crystal	system	method	remark	result
the reaction N2H4* → 2 NH2* on Ir(111) precovered with 7.8 Cl per nm²	1.03 nm² cell	r²SCAN+rVV10//rev-vdW-DF2	the same calculation in rev-vdW-DF2 missed its lab check on clean surfaces' barriers; the layer rearranges into a higher form than its reference, and a lower one may exist; the search may have missed a lower arrangement of the layer; the saddle is mainly another motion than the bond's breaking	activation barrier from the adsorbed reactant 1.28 eV; reverse activation barrier from the separately adsorbed products 0.89 eV
α-cristobalite SiO2(101) slab with single (Q3) silanols at a coverage of 4.9 nm⁻²	Ti atom (in C9H17N2O3Ti; bonded to 2 N and C, and to O of the surface) of the adsorbed product of the step O-Ti(C5H5)(NMe2)2* + O3 → O-Ti(NMe2)2(C5H5O3)* (earlier: TiCp(NMe2)3 binds at O-H and loses NMe2 as HNMe2), adsorbed at a surface density of 0.61 × 10¹⁴ per cm²	HSE06 ΔSCF on r²SCAN+rVV10 geometries	its lab check passed, but had no case like this; its calibration, in a metal, may not carry over; the product may have lower forms; less sure for a transition metal in a compound	core-level Ti 2p3/2 binding energy (from the vacuum level of the adsorbate-free surface, calibrated to one measured line) 461.86 eV
anatase TiO2 supercell of 24 formula units with 2 Ti replaced by Sc and 1 O vacancy	stress-free, lowest-energy arrangement identified	HSE06 on r²SCAN+rVV10 geometries	the same calculation in r2SCAN+rVV10 missed its lab check; these methods wrongly put other TiO2 phases below rutile	energy relative to the rutile phase -96.1 meV per formula unit
the gas-phase ion-pair formation e⁻ + CoCp(CO)(py) → CoCp(CO)⁻ + pyridine⁺ + e⁻	py: pyridine	ωB97M-V//ωB97X-D3(BJ)	not checked against measurements; a ground state's spin is unsure; spin-contaminated	thermochemical threshold energy at 0 K 8.94 eV
amorphous Ga-Zn mixed oxide with a molar Ga-to-Zn ratio of 5:1	O atom (bonded to 3 Ga at 1.83 to 1.93 Å), defect-free, melt-quenched sample 4	r²SCAN with semicore states	such values missed their lab check; a learned potential made the glass	quadrupole coupling C_Q of ¹⁷O 4.50 MHz
HI adsorbed on the Mo(110) surface precovered with 4.5 × 10^14 N(CH3)2/cm²	A = 1.12 nm²	RPBE//rev-vdW-DF2	the same calculation in rev-vdW-DF2 missed its lab check on clean surfaces; the layer rearranges into a higher form than its reference, and a lower one may exist; an adsorbed state may be short-lived	change in adsorption energy from the clean surface (positive if weaker) 0.89 eV
hexagonal GeO2	hafnium–silicon complex (Hf_{Ge}–Si_{Ge}), charge +1, spin 1/2, about C1 symmetry, nucleus: Ge with 4 O at 1.73 to 1.76 Å, 3.48 Å from the atom with the most spin	PBEsol on HSE06 geometries	HSE06, which gave the structure, may spread the hole too far	quadrupole coupling eQVzz/h of ⁷³Ge -22.6 MHz; net spin on the atom (in its Voronoi cell) -0.001 electrons
shorted FeCAP made of (001)-oriented Pca21 HfO2 and Zr(0001) electrodes	8 cation planes thick, hcp Zr strained to fit the film, abrupt single-domain model, polarization counted from cubic fluorite, planes counted from the interface that the polarization points away from	r²SCAN+rVV10	not checked against measurements; the electrode is strained by up to 7.1%; an electrode reconstructed	mean cation Bader charge in cation plane 7 2.64 e; mean cation Bader charge in cation plane 8 1.80 e